{"compound": "Ga2Ru", "space_group": "#70", "method": "rev-vdW-DF2", "lowest zone-center optical phonon frequency (negative if imaginary) [cm⁻¹]": 82.72}
{"compound": "HfNa2Cl2Br4", "space_group": "#12", "system": "on the lattice of In2HfCl2Br4", "method": "r2SCAN meta-GGA", "lowest zone-center optical phonon frequency (negative if imaginary) [cm⁻¹]": -31.89, "orientationally averaged electronic relative permittivity εr,∞": 2.951, "static refractive index n(0) averaged over directions": 1.718}
{"compound": "Cu5ZnAl2", "space_group": "Cmmm", "method": "DFT (PBEsol)", "lowest zone-center optical phonon frequency (negative if imaginary) [cm⁻¹]": 61.55}
{"compound": "ordered Pt2Si0.5Ge0.5", "space_group": "#74", "method": "MACE-MPA-0 (machine-learned potential)", "lowest zone-center optical phonon frequency (negative if imaginary) [cm⁻¹]": -61.11}
{"compound": "Tl2MgSe4", "space_group": "#166", "method": "r²SCAN+D3(BJ)", "lowest zone-center optical phonon frequency (negative if imaginary) [cm⁻¹]": 20.25}
{"compound": "Hf3Ge3N8", "space_group": "#166", "method": "r²SCAN+D3(BJ)-ATM", "lowest zone-center optical phonon frequency (negative if imaginary) [cm⁻¹]": 97.40, "orientationally averaged electronic relative permittivity εr,∞": 7.661, "static refractive index n(0) averaged over directions": 2.768, "birefringence Δn (ne − no)": -0.013}
{"compound": "Ca2Co3Au", "space_group": "R-3m", "system": "+2% biaxial strain in the (10-10) plane", "method": "r2SCAN meta-GGA", "lowest zone-center optical phonon frequency (negative if imaginary) [cm⁻¹]": 101.9}
{"compound": "Hf3MgC", "space_group": "#221", "method": "PET-MAD-S 1.6 (machine-learned potential)", "lowest zone-center optical phonon frequency (negative if imaginary) [cm⁻¹]": 127.1}
{"compound": "PtCoY2B", "space_group": "#123", "method": "r2SCAN meta-GGA", "lowest zone-center optical phonon frequency (negative if imaginary) [cm⁻¹]": -34.02}
{"compound": "La2TaNb3Co4", "space_group": "C222", "method": "r2SCAN meta-GGA", "lowest zone-center optical phonon frequency (negative if imaginary) [cm⁻¹]": 74.01}
{"compound": "Ag2LaSrSi2", "space_group": "#164", "system": "on the lattice of SrLaAg2Ge2", "method": "DFT (PBEsol)", "remark": "doubtful: it relaxed to a cell whose proportions differ from the given one's by over 8%", "lowest zone-center optical phonon frequency (negative if imaginary) [cm⁻¹]": 74.13}
{"compound": "ordered Ge0.5Si3.5C", "space_group": "#160", "system": "-3% biaxial strain in the (0001) plane", "method": "r2SCAN meta-GGA", "lowest zone-center optical phonon frequency (negative if imaginary) [cm⁻¹]": 81.26}
{"compound": "HgPb6STe6", "space_group": "#160", "method": "DFT (PBEsol)", "lowest zone-center optical phonon frequency (negative if imaginary) [cm⁻¹]": 18.11}
{"compound": "Cd2AsI", "space_group": "I-42d", "system": "at 2 GPa", "method": "r2SCAN meta-GGA", "lowest zone-center optical phonon frequency (negative if imaginary) [cm⁻¹]": 21.74}
{"compound": "Sn2GeSi", "space_group": "C2", "system": "-1.2% uniaxial strain along [100]", "method": "DFT (PBEsol)", "lowest zone-center optical phonon frequency (negative if imaginary) [cm⁻¹]": 49.86}
{"compound": "Cu3Ir", "space_group": "#47", "method": "HSE06 hybrid DFT", "lowest zone-center optical phonon frequency (negative if imaginary) [cm⁻¹]": 72.89}
{"compound": "Ru2SrGeAs", "space_group": "#107", "system": "+3% biaxial strain in the (001) plane", "method": "PET-OMat-S (machine-learned potential)", "lowest zone-center optical phonon frequency (negative if imaginary) [cm⁻¹]": 99.01}
{"compound": "Hg2Zn4S3Se3", "space_group": "P3m1", "system": "-1% uniaxial strain along [0001]", "method": "r2SCAN meta-GGA", "lowest zone-center optical phonon frequency (negative if imaginary) [cm⁻¹]": 19.86}
{"compound": "Zn6ZrMg2", "space_group": "#191", "method": "SevenNet-l3i5 (machine-learned potential)", "lowest zone-center optical phonon frequency (negative if imaginary) [cm⁻¹]": 63.71}
{"compound": "GaGeTe", "space_group": "#12", "system": "+2.25% uniaxial strain along [100]", "method": "rVV10", "remark": "doubtful: it relaxed to a cell whose proportions differ from the given one's by over 8%", "lowest zone-center optical phonon frequency (negative if imaginary) [cm⁻¹]": 37.66}
{"compound": "ZnPbP2", "space_group": "I-42d", "system": "+3% biaxial strain in the (001) plane, other dimensions held", "method": "r2SCAN meta-GGA", "lowest zone-center optical phonon frequency (negative if imaginary) [cm⁻¹]": 65.78}
{"compound": "Cu2Ag", "space_group": "#194", "method": "optB88-vdW", "lowest zone-center optical phonon frequency (negative if imaginary) [cm⁻¹]": 30.88}
{"compound": "Ga3InSc2N6", "space_group": "#164", "method": "DFT (PBEsol)", "lowest zone-center optical phonon frequency (negative if imaginary) [cm⁻¹]": 70.86, "orientationally averaged electronic relative permittivity εr,∞": 9.207, "isotropic average of the lattice thermal conductivity tensor at 300 K [W/m·K]": 6.205, "lattice thermal conductivity perpendicular to the c axis at 300 K [W/m·K]": 6.769, "c-axis lattice thermal conductivity at 300 K [W/m·K]": 5.079, "κl,avg (300 K, no isotope scattering) [W/m·K]": 6.226}
{"compound": "GaBP2", "space_group": "#156", "system": "-1% uniaxial strain along [1-100]", "method": "r2SCAN meta-GGA", "lowest zone-center optical phonon frequency (negative if imaginary) [cm⁻¹]": 128.5}
{"compound": "AuInTe4", "space_group": "C2/m", "system": "+3% biaxial strain in the (001) plane", "method": "DFT (PBEsol)", "lowest zone-center optical phonon frequency (negative if imaginary) [cm⁻¹]": -45.95}
{"compound": "MnHf4", "space_group": "#87", "method": "r2SCAN meta-GGA", "lowest zone-center optical phonon frequency (negative if imaginary) [cm⁻¹]": 40.10}
{"compound": "hexagonal Ga2S3", "system": "+2% biaxial strain in the (11-20) plane, other dimensions held", "method": "r2SCAN meta-GGA", "lowest zone-center optical phonon frequency (negative if imaginary) [cm⁻¹]": 43.80}
{"compound": "CuAuPt2", "space_group": "#123", "system": "on the lattice of Ni2AuCu", "method": "DFT (PBEsol)", "lowest zone-center optical phonon frequency (negative if imaginary) [cm⁻¹]": 156.6}
{"compound": "Zn2MgTe3", "space_group": "#44", "method": "HSE06 hybrid DFT", "lowest zone-center optical phonon frequency (negative if imaginary) [cm⁻¹]": 54.76}
{"compound": "Ga4In2As3Sb3", "space_group": "#156", "method": "DFT (PBEsol)", "lowest zone-center optical phonon frequency (negative if imaginary) [cm⁻¹]": 27.08, "isotropic average of the lattice thermal conductivity tensor at 300 K [W/m·K]": 13.23, "lattice thermal conductivity perpendicular to the c axis at 300 K [W/m·K]": 14.70, "κl,avg (300 K, no isotope scattering) [W/m·K]": 13.36}
{"compound": "Ti2ZrO6", "space_group": "#8", "system": "at 10 GPa", "method": "r²SCAN+D3(BJ)", "lowest zone-center optical phonon frequency (negative if imaginary) [cm⁻¹]": 128.5, "orientationally averaged electronic relative permittivity εr,∞": 5.426, "static refractive index n(0) averaged over directions": 2.329}
{"compound": "ZrSiO4", "space_group": "#216", "method": "DFT (PBEsol)", "lowest zone-center optical phonon frequency (negative if imaginary) [cm⁻¹]": 46.34}